At the HSE06@PBE level, the (11-20) surface of MgZnTe2 [P3m1] (6.6 Å film) shows an electron affinity of 3.08 eV.